First-principles data

triclinic Si₇Ge₃Sn₄ (P1, No. 1), point defect V_Si× (site 7 of 7), 28 atoms/cell | r2SCAN meta-GGA (remark: doubtful: the result may have an error that comes from the set-up or the analysis) | mean radial shift ⟨Δr⟩ of the defect's first neighbours (negative if inward): -0.599 angstrom
cubic Fe₂CoSn (F-43m, No. 216), point defect Co_Sn×, 32 atoms/cell | DFT (PBEsol) | mean radial shift ⟨Δr⟩ of the defect's first neighbours (negative if inward): -0.127 angstrom | max. displacement of host atoms: 0.177 angstrom
hexagonal Sc₂Ru₁₂P₇ (P-6, No. 174), point defect V_P× (5-fold site), 42 atoms/cell | r2SCAN meta-GGA | mean radial shift ⟨Δr⟩ of the defect's first neighbours (negative if inward): -0.162 angstrom | max. displacement of host atoms: 0.358 angstrom
triclinic VPO₄F (P-1, No. 2), point defect v_P×, 28 atoms/cell | r2SCAN meta-GGA | mean radial shift ⟨Δr⟩ of the defect's first neighbours (negative if inward): 0.190 angstrom | max. displacement of host atoms: 0.301 angstrom
CsCl-type LaIn (Pm-3m), neutral La-on-In antisite, 32-atom cell | r2SCAN meta-GGA | mean radial shift ⟨Δr⟩ of the defect's first neighbours (negative if inward): 0.048 angstrom | max. displacement of host atoms: 0.189 angstrom
MgTa2S4 (Imm2), neutral S vacancy (4-fold site), 35-atom cell | r2SCAN meta-GGA | mean radial shift ⟨Δr⟩ of the defect's first neighbours (negative if inward): -0.029 angstrom | max. displacement of host atoms: 0.083 angstrom
orthorhombic YWN₃ (Cmcm, No. 63), point defect V_W×, 30 atoms/cell | r2SCAN meta-GGA | mean radial shift ⟨Δr⟩ of the defect's first neighbours (negative if inward): 0.196 angstrom | max. displacement of host atoms: 0.274 angstrom
triclinic Hf₃Ta₂NbC₆ (P-1, No. 2), point defect V_Hf× (site 1 of 2), 24 atoms/cell | r2SCAN meta-GGA | mean radial shift ⟨Δr⟩ of the defect's first neighbours (negative if inward): 0.065 angstrom | max. displacement of host atoms: 0.071 angstrom